Computed values

AgAuCaGeS4 [C2] | sX-LDA | calculated electronic band gap 1.39 eV
ordered Ta1.25Nb0.75O3 [P1] | PBEsol (remark: doubtful) | electron band mass 1.91 m₀
Cs2HPbSb [P2_1/m] | r²SCAN | hole effective mass (harmonic mean over directions) 0.644 m₀
ordered NiSe1.5S0.5 [C2/m], 2D sheet, 1-layer | LDA | density of states within about 0.2 eV of the Fermi energy 0.282 states/eV per atom
CuNiSiSr [P-6m2] | PBEsol | bulk elastic modulus 78 GPa
Ba2SrTaO6 [C2/m] | SevenNet-0 (machine-learned potential) | formation energy -2.80 eV per atom
Na2O2Sr [P-3m1], (11-20) facet, slab thickness = 9.4 Å | MACE-MPA-0+D3(BJ) (machine-learned potential) | specific surface energy 1.07 J m⁻²
AgMgSn2Sr [I-4m2] | PET-OMAD-S (machine-learned potential) | lowest optical-branch frequency at the BZ center (negative for an imaginary mode) 34.18 1/cm
Br6IrNaRb2 [P-3m1] | PBEsol | C13 2.31 GPa | C33 16.01 GPa | C44 2.85 GPa | Hill-averaged Poisson ratio 0.258 | isotropic aggregate V_P 1.926 km/s | transverse sound velocity v_t of the polycrystalline aggregate 1.100 km/s
MnCoGa [I4mm], (110) surface, 6.3 Å film | HSE06 | magnetization M 1.77 μB per atom
ordered In0.75Ga0.25N [P-4m2], B_Ga, substitution level 1/8 | LDA | calculated HOMO-LUMO energy gap ΔE_HL 0.000 eV
MgRh3Y2 [P-3m1], (10-10) facet, slab thickness = 8.1 Å | rev-vdW-DF2 (remark: doubtful: it includes the strain energy of another functional's geometry) | specific surface energy 1.73 J m⁻²
Ag2Cu2TeO6, (010) film, about 9 Å thick (on the ordered crystal's own axes) | r²SCAN (remark: not the ground state) | maximum site-projected spin moment 0.630 μ_B
Cl4FeLi [I-4], (100) facet, slab thickness = 8.4 Å | LDA | magnetization M 0.83 μB per atom
S4Se2Sn2Ti [C2/m] | r2SCAN+D3(BJ) | formation energy -0.80 eV per atom
AuSiY [P6_3mc], V_Si^0, 24-atom cell, μ_i = μ_i(pure element) | PET-OMat-S (machine-learned potential) | ΔE_f 1.70 eV
Y3AsS2 [P-3m1], (11-20) surface, 9.8 Å film | PBEsol | calculated electronic band gap 0.00 eV
S2Zr [P2_1/m] | r²SCAN | V/N 20.5 Å^3/atom
As5Ga6P [Pm], Sn_As (site 3 of 5), substitution level 1/10 | HSE06 (remark: doubtful: it includes the strain energy of another functional's geometry) | substitutional energy 2.06 eV
MgPb7Se8 [P-1], In_Pb (site 3 of 4), substitution level 1/14 | r2SCAN+rVV10 (remark: doubtful: it includes the strain energy of another functional's geometry) | substitutional energy 0.53 eV
In3Al3P5As [Pmm2] | LDA | calculated widest DOS gap near the Fermi level E_F 1.163 eV | calculated HOMO-LUMO energy gap ΔE_HL 1.163 eV
As3Ca4La2O2 [I4/mmm], O_i^0, periodic cell with 44 atoms | vdW-DF-C09 (remark: doubtful) | density of states within about 0.4 eV of the Fermi energy 0.149 states/eV per atom
Al2Co2Ti [R3m], Au_Co (next to 6 Al and 6 Co), substitution level 1/14 | vdW-DF2 (remark: doubtful: it includes the strain energy of another functional's geometry) | substitutional energy 0.37 eV
ordered MoTeSe0.5S0.5, 2D sheet | Stillinger-Weber (force field) | mixing energy relative to isostructural Mo2SeS3 and Mo2Te3Se sheets 31.40 meV atom⁻¹
Pt2PdGe [Fmmm], Cu substituting for Pt (13-fold site), 1 in 16 | PBEsol | substitutional energy 0.26 eV
Heusler AlCo2Nb, Cd_Co, 12.5% Cd doping | GAM | density of states within about 0.4 eV of the Fermi energy 0.495 states/eV per atom | spin polarization around the Fermi energy -11.47 % | total spin magnetic moment of the cell 7.102 μ_B | maximum site-projected spin moment 1.321 μ_B
ordered AlP0.6As0.4 [Cm], (010) facet, slab thickness = 7.8 Å | HISS | calculated E_g (direct) 2.465 eV
CoNi2Sn4 [C2/m], (001) facet, slab thickness = 15.0 Å | HSE06 | workfunction 4.14 eV
Ta3Mo5 [I4mm], (100) surface, 9.0 Å film | EAM (force field) | specific surface energy 2.14 J m⁻²
Zr7C3N4 [C2/m], B substituting for N (site 1 of 2), 1 in 12 | HSE06 | density of states within about 0.4 eV of the Fermi energy 0.202 states/eV per atom
Cu2MgY [Fm-3m] | HSE06 | calculated electronic band gap 0.00 eV
Co3PtSi2 [Pmc2_1] | MACE-MPA-0 (machine-learned potential) | VRH shear modulus G 79.19 GPa | Young's modulus (Voigt–Reuss–Hill average) 213.7 GPa | maximum zone-centre phonon frequency ω_max of the modelled cell 390.1 1/cm | Hill-averaged Poisson ratio 0.349 | isotropic aggregate V_P 5.812 km/s | transverse sound velocity v_t of the polycrystalline aggregate 2.799 km/s